Computed values

When the reaction Ru(Me-amd)2(CO)2* → Ru(Me-amd)2(CO)* + CO* on Ru(0001) precovered with 13.2 Al per nm² (1.59 nm² cell, Me-amd: N,N'-dimethylacetamidinate) is calculated with optB88-vdW//rev-vdW-DF2 (remark: the same calculation in rev-vdW-DF2 missed its lab check on clean surfaces' barriers; the surface itself rearranges; the search may have missed a lower arrangement of the layer), the activation barrier from the adsorbed reactant is 1.57 eV and the energy of the transition state relative to the gas-phase reactant is -0.46 eV. When the reaction AlH2(dmap)* → AlH(dmap)* + H* on Al-terminated Ni2Al3(10-11) (dmap: 1-dimethylamino-2-propoxide) is calculated with r2SCAN+rVV10//rev-vdW-DF2 (remark: the same calculation in rev-vdW-DF2 missed its lab check), the activation barrier from the adsorbed reactant is 0.65 eV and the energy of the transition state relative to the gas-phase reactant is -2.27 eV. We ran optB88-vdW//rev-vdW-DF2 on CH3CH2OH(ads) → CH2CH2OH(ads) + H(ads) on Rh(111) at a CH2CHCH2 precoverage of 3.0 nm⁻² (slab area 1.01 × 10⁻¹⁴ cm² per cell) (remark: the same calculation in rev-vdW-DF2 missed its lab check on clean surfaces' barriers) and found that its activation barrier from the adsorbed reactant is 1.02 eV and its reverse activation barrier from the separately adsorbed products is 0.68 eV. When the reaction SiH3CH3* → SiH2CH3* + H* on Si-terminated IrSi(011) (axes b < a < c) precovered with 8.9 CH3 per nm² (slab area 1.57 × 10⁻¹⁴ cm² per cell) is calculated with optB88-vdW//rev-vdW-DF2 (remark: the same calculation in rev-vdW-DF2 missed its lab check on clean surfaces' barriers; the layer rearranges into a lower form than its reference; the layer has a lower arrangement that the search missed; counts from the reactant's rearranged layer; the top may be too high, as its layer is in a higher form than the reactant's), the activation barrier from the adsorbed reactant is 2.27 eV. We ran optB88-vdW//rev-vdW-DF2 on splitting of SiHCH3* into CH3* + SiH* on the mixed cobalt/silicon-terminated CoSi2(110) surface (remark: the same calculation in rev-vdW-DF2 missed its lab check) and found that its activation barrier from the adsorbed reactant is 0.91 eV. When the reaction SiH2C(CH3)(NCH3)2* → Me-amd* + SiH2* on Ni/Si-terminated NiSi(010) (axes b < a < c) (Me-amd: N,N'-dimethylacetamidinate) is calculated with optB88-vdW//rev-vdW-DF2 (remark: the same calculation in rev-vdW-DF2 missed its lab check), the activation barrier from the adsorbed reactant is 0.33 eV. We ran optB88-vdW//rev-vdW-DF2 on the reaction Si2Cl6* → SiCl2SiCl3* + Cl* on Ni-terminated δ-Ni2Si(100) (axes b < a < c) precovered with 1.9 PF3 per nm² (1.05 nm² cell) (remark: the same calculation in rev-vdW-DF2 missed its lab check on clean surfaces' barriers) and found that its activation barrier from the adsorbed reactant is 0.40 eV. We ran rev-vdW-DF2 on the reaction Al(CH3)2Cl* → Al(CH3)2* + Cl* on Al/Rh-terminated RhAl(110) precovered with 3.0 PF3 per nm² (1.01 nm² cell) (remark: this method missed its lab check on clean surfaces' barriers; the saddle has no imaginary mode on a rigid slab) and found that its activation barrier from the adsorbed reactant is 0.24 eV, its energy of the transition state relative to the gas-phase reactant is -1.16 eV and its energy of the transition state less that on the clean surface, both relative to the gas is 0.37 eV. We ran rev-vdW-DF2 on the reaction Hf(N(CH3)2)4(NH3)* → Hf(N(CH3)2)4(NH2)* + H* on Hf/N-terminated HfN(100) (remark: this method missed its lab check; further bonds break past the saddle) and found that its activation barrier from the adsorbed reactant is 1.54 eV. When NbF5* dissociation into NbF4* and F* on Si-terminated NbSi2(10-12) with 5.2 preadsorbed I atoms per nm² (slab area 1.53 × 10⁻¹⁴ cm² per cell) is calculated with r2SCAN+rVV10//rev-vdW-DF2 (remark: the same calculation in rev-vdW-DF2 missed its lab check on clean surfaces' barriers; the saddle is mainly another motion than the bond's breaking), the activation barrier from the adsorbed reactant is 0.43 eV. When the reaction Ir(CH3C(O)CHC(CH2)O)(acac)* → Ir(acac)* + CH3C(O)CHC(CH2)O* on Ir(100) (acac: acetylacetonate) is calculated with r2SCAN+rVV10//rev-vdW-DF2 (remark: the same calculation in rev-vdW-DF2 missed its lab check; the barrier may be far too high, as the path may not begin at the reactant's lowest pose), the activation barrier from the adsorbed reactant is 1.34 eV. We ran r2SCAN+rVV10//rev-vdW-DF2 on the dissociation of AlI3* into AlI2* and I* on the Al-terminated θ-CuAl2(001) surface precovered with 8.2 Cl atoms/nm² (slab area 1.46 × 10⁻¹⁴ cm² per cell) (remark: the same calculation in rev-vdW-DF2 missed its lab check on clean surfaces' barriers; the surface itself rearranges; the layer rearranges into a higher form than its reference, and a lower one may exist) and found that its activation barrier from the adsorbed reactant is 1.06 eV. We ran r2SCAN+rVV10//rev-vdW-DF2 on the reaction cyclo[C(CHCH2)CCHCHCH]* → cyclo[C(CHCH2)CCCHCH]* + H* on Al-terminated NiAl(100) (remark: the same calculation in rev-vdW-DF2 missed its lab check) and found that its activation barrier from the adsorbed reactant is 1.42 eV. When the reaction SiH3N(CH3)2* → N(CH3)2* + SiH3* on Si-terminated TaSi2(10-12) precovered with 7.9 Br per nm² (1.53 nm² cell) is calculated with r2SCAN+rVV10//rev-vdW-DF2 (remark: the same calculation in rev-vdW-DF2 missed its lab check on clean surfaces' barriers; the surface itself rearranges; an adsorbed state may be short-lived; it may split as it lands; the layer has a lower arrangement that the search missed; the saddle has no imaginary mode on a rigid slab; the layer rearranges into a higher form than its reference, and a lower one may exist; may include a further rebuilding of the surface; a lower path, on which other bonds change too, may exist), the activation barrier from the adsorbed reactant is 3.66 eV. We ran r2SCAN+rVV10//rev-vdW-DF2 on the loss of one F atom from adsorbed MoO2F2 to the Mo(110) surface, leaving MoO2F* and F*, at a fluorine precoverage of 10.7 atoms per nm² (slab area 1.12 × 10⁻¹⁴ cm² per cell) (remark: the same calculation in rev-vdW-DF2 missed its lab check on clean surfaces' barriers; the layer rearranges into a higher form than its reference, and a lower one may exist; the layer has a lower arrangement that the search missed; the saddle has no imaginary mode on a rigid slab; an earlier saddle may be higher; the top lies below the separated reactants or products) and found that its activation barrier from the adsorbed reactant is -0.04 eV. When the surface reaction SiH3Cl* → SiH2Cl* + H* on the (110) face of CsCl-type RuSi with mixed Ru–Si termination and 3.1 preadsorbed PF3 per nm² (slab area 0.97 × 10⁻¹⁴ cm² per cell) is calculated with optB88-vdW//rev-vdW-DF2 (remark: the same calculation in rev-vdW-DF2 missed its lab check on clean surfaces' barriers; it may split as it lands), the activation barrier from the adsorbed reactant is 0.25 eV.